Ga7P4As3 (R3m) was studied in PBEsol, where its bulk modulus K equals 78 GPa. tetragonal HgNaSbS₄ (I4̄, #82) was studied in PBEsol, where its bulk modulus K equals 16 GPa. tetragonal In₄AgNi (P4/mmm, #123) was studied in HSE06, where its bulk modulus K equals 67 GPa. tetragonal AgAl₃Ti₄ (I4/mmm, #139) was studied in PBEsol, where its bulk modulus K equals 124 GPa. Within rVV10, Bi2N (R-3m) is found to have a bulk modulus K of 60 GPa. Within HISS, monoclinic Cd₂Ge₂P₃As (C2, #5) is found to have a bulk modulus K of 78 GPa. orthorhombic AgRuMo₄W₂ (Pmmm, #47) was studied in PET-OMAD-S (machine-learned potential), where its bulk modulus K equals 260 GPa. monoclinic Au₄RhSc (C2/m, #12) was studied in PBEsol, where its bulk modulus K equals 173 GPa. LaTeF (P63/mmc) was studied in PET-MAD-S 1.6 (machine-learned potential), where its bulk modulus K equals 69 GPa. HfZrSn2S8 (Cm) was studied in rVV10, where its bulk modulus K equals 37 GPa. Within MACE-MPA-0 (machine-learned potential), orthorhombic FeMnNb (Imma, #74) is found to have a bulk modulus K of 173 GPa. cubic ZnMoTiHf (F4̄3m, #216) was studied in HSE06, where its bulk modulus K equals 150 GPa. tetragonal Al₂Ni₃CuTi₂ (P4̄m2, #115) was studied in HSE06, where its bulk modulus K equals 169 GPa. CuNiSn (P42/mmc) was studied in PBEsol, where its bulk modulus K equals 125 GPa. ScMgPd6 (P4/mmm) was studied in PET-MAD-S 1.6 (machine-learned potential), where its bulk modulus K equals 131 GPa. Within MACE-MPA-0 (machine-learned potential), tetragonal AuLiAg₆Pt₄ (I4/mmm, #139) is found to have a bulk modulus K of 112 GPa.